GaTlGeF₆ (C2)
functional: DFT-r2SCAN
Bader volume averaged over Tl sites: 33.0 Å^3
Bader volume averaged over Ga sites: 6.7 Å^3
Bader volume averaged over Ge sites: 19.0 Å^3
Bader volume averaged over F sites: 15.9 Å^3

C₁₁H₁₂N₂O₉ (P-1)
functional: r2SCAN+rVV10
mh* (∥ a): 5.6 m_0

Ga₂Ir₂NiCoTi₂ (P-4m2)
functional: DFT-r2SCAN
Ir 5d orbital occupancy per atom: 8.0
barycentre of the filled part of the Ir 5d band referenced to the Fermi energy: -3.60 eV
Ga 4s orbital occupancy per atom: 1.2
barycentre of the filled part of the Ga 4s band referenced to the Fermi energy: -8.03 eV
Ga 4p orbital occupancy per atom: 2.6
barycentre of the filled part of the Ga 4p band referenced to the Fermi energy: -4.21 eV

GaAgSr (Pnma)
functional: DFT-r2SCAN
ωp: 3.26 eV
rms electron group velocity at EF: 4.56 ×10⁵ m/s
figure of merit ρ0λ: 23.0 ×10⁻¹⁶ Ω m²
minimum plasma frequency: 2.84 eV
ħω_p (max): 3.48 eV
resistivity–mean free path product along the best axis: 20.8 ×10⁻¹⁶ Ω m²